Computed values

r²SCAN+rVV10 predicts that the reaction OH* + HCOOH → O2CH* + H2O (surface group's replacement) on hydroxylated β-Ga$_2$O$_3$(010) with 5.8 terminal and 5.8 bridging OH/nm² (cell cross-section 1.37 nm² parallel to the surface) has a d(Ga-O) of the new bond, product of 2.12 Å.